[r2SCAN meta-GGA] MnCr2Se2S2 (F-43m) (remark: without LO-TO splitting): highest phonon wavenumber at q = 0 (without LO–TO splitting) = 346 cm^-1
[r2SCAN meta-GGA] Ag3NpF8 (I4/mmm) (remark: has imaginary modes; without LO-TO splitting): highest phonon wavenumber at q = 0 (without LO–TO splitting) = 386 cm^-1
[r2SCAN meta-GGA] Ba3MgRh2O9 (P63/mmc) (remark: without LO-TO splitting): highest phonon wavenumber at q = 0 (without LO–TO splitting) = 727 cm^-1
[r²SCAN+rVV10] MgAl2Te2Se2 (C2) (remark: without LO-TO splitting): highest phonon wavenumber at q = 0 (without LO–TO splitting) = 361 cm^-1
[r²SCAN+rVV10] MgGa2Te4 (I422) (remark: has imaginary modes; without LO-TO splitting): highest phonon wavenumber at q = 0 (without LO–TO splitting) = 240 cm^-1
[r2SCAN meta-GGA] Ba2PtSnO6 (R-3m) (remark: has imaginary modes; without LO-TO splitting): highest phonon wavenumber at q = 0 (without LO–TO splitting) = 790 cm^-1
[r²SCAN+U] MgFeP2O7 (P-1) (remark: without LO-TO splitting): highest phonon wavenumber at q = 0 (without LO–TO splitting) = 1171 cm^-1
[r²SCAN+U] Ba2CrSbO6 (Fm-3m) (remark: without LO-TO splitting): highest phonon wavenumber at q = 0 (without LO–TO splitting) = 744 cm^-1
[r2SCAN meta-GGA] MoAl5 (P6322) (remark: without LO-TO splitting): highest phonon wavenumber at q = 0 (without LO–TO splitting) = 420 cm^-1
[r2SCAN meta-GGA] KAu2O4 (I41/a) (remark: without LO-TO splitting): highest phonon wavenumber at q = 0 (without LO–TO splitting) = 673 cm^-1
[r²SCAN+rVV10] bismuth trisulfide (C2/m) (remark: without LO-TO splitting): highest phonon wavenumber at q = 0 (without LO–TO splitting) = 288 cm^-1
[r2SCAN meta-GGA] aluminium phosphide (P42/mnm) (remark: without LO-TO splitting): highest phonon wavenumber at q = 0 (without LO–TO splitting) = 466 cm^-1
[r2SCAN meta-GGA] ScNiGe (Pnma) (remark: without LO-TO splitting): highest phonon wavenumber at q = 0 (without LO–TO splitting) = 289 cm^-1
[r²SCAN+U] ZnNiCoF6 (P-31c) (remark: without LO-TO splitting): highest phonon wavenumber at q = 0 (without LO–TO splitting) = 500 cm^-1
[r2SCAN meta-GGA] SnTeO4 (Pnc2) (remark: has imaginary modes; without LO-TO splitting): highest phonon wavenumber at q = 0 (without LO–TO splitting) = 673 cm^-1
[r2SCAN meta-GGA] RbSc(SeO3)2 (P63mc) (remark: without LO-TO splitting): highest phonon wavenumber at q = 0 (without LO–TO splitting) = 920 cm^-1
[r2SCAN meta-GGA] Tl6TeO6 (R-3) (remark: without LO-TO splitting): highest phonon wavenumber at q = 0 (without LO–TO splitting) = 634 cm^-1
[r2SCAN meta-GGA] BaGaTaO5 (C2/c) (remark: without LO-TO splitting): highest phonon wavenumber at q = 0 (without LO–TO splitting) = 900 cm^-1
[r²SCAN+rVV10] Cs2NiP2S6 (P21/c) (remark: without LO-TO splitting): highest phonon wavenumber at q = 0 (without LO–TO splitting) = 618 cm^-1
[r2SCAN meta-GGA] Sr3Al2Ge2 (Immm) (remark: without LO-TO splitting): highest phonon wavenumber at q = 0 (without LO–TO splitting) = 388 cm^-1
[r²SCAN+rVV10] AgIn5S8 (P-42m) (remark: without LO-TO splitting): highest phonon wavenumber at q = 0 (without LO–TO splitting) = 357 cm^-1
[r²SCAN+rVV10] Hg2ZnTe3 (Cc) (remark: without LO-TO splitting): highest phonon wavenumber at q = 0 (without LO–TO splitting) = 178 cm^-1
[r2SCAN meta-GGA] La2HfN2Se2 (I4/mmm) (remark: without LO-TO splitting): highest phonon wavenumber at q = 0 (without LO–TO splitting) = 547 cm^-1
[r2SCAN meta-GGA] Sr6ScGa(BO3)6 (R-3) (remark: without LO-TO splitting): highest phonon wavenumber at q = 0 (without LO–TO splitting) = 1321 cm^-1
[r2SCAN meta-GGA] FeSi4As4 (P1) (remark: without LO-TO splitting): highest phonon wavenumber at q = 0 (without LO–TO splitting) = 427 cm^-1
[r2SCAN meta-GGA] ZnInGaSe2S2 (P1) (remark: without LO-TO splitting): highest phonon wavenumber at q = 0 (without LO–TO splitting) = 338 cm^-1
[r2SCAN meta-GGA] NaLiSiF6 (P312) (remark: without LO-TO splitting): highest phonon wavenumber at q = 0 (without LO–TO splitting) = 734 cm^-1
[r²SCAN+U] Sr2FeO4 (I4/mmm) (remark: has imaginary modes; without LO-TO splitting): highest phonon wavenumber at q = 0 (without LO–TO splitting) = 563 cm^-1
[r²SCAN+rVV10] InPS4 (C2/m) (remark: without LO-TO splitting): highest phonon wavenumber at q = 0 (without LO–TO splitting) = 576 cm^-1
[r²SCAN+rVV10] P2TeS8 (C2/m) (remark: has imaginary modes; without LO-TO splitting): highest phonon wavenumber at q = 0 (without LO–TO splitting) = 591 cm^-1
[r2SCAN meta-GGA] EuAl2S4 (Cccm) (remark: without LO-TO splitting): highest phonon wavenumber at q = 0 (without LO–TO splitting) = 521 cm^-1
[PBEsol+U] gamma-trititanium pentoxide (remark: without LO-TO splitting): highest phonon wavenumber at q = 0 (without LO–TO splitting) = 739 cm^-1